DFT results

Compound  Symmetry  System  Method  Result  measured
HfPdS₄ (hafnium palladium sulfide)  No. 10  -  vdW-DF-C09  G_VRH 28.58 GPa; VRH-averaged elastic modulus E 72.01 GPa; ν_VRH 0.260  -
ZrO₂ (zirconia)  No. 225  keeping the CeO₂ lattice  SevenNet-l3i5 (machine-learned potential)  G_VRH 53.97 GPa; VRH-averaged elastic modulus E 140.5 GPa; elastic stiffness constant C11 406.4 GPa; elastic stiffness constant C12 -25.98 GPa; elastic stiffness constant C44 9.68 GPa; ν_VRH 0.302  unstrained ZrO2 (cubic, Fm-3m): Young's modulus = 200 GPa (ceramic, 293 K), C11 = 410 GPa (single crystal), C12 = 110 GPa (single crystal), C44 = 60 GPa (single crystal), Poisson's ratio = 0.31 (298 K); unstrained ZrO2 (monoclinic, P21/c): shear modulus = 96 GPa (polycrystal, 298 K)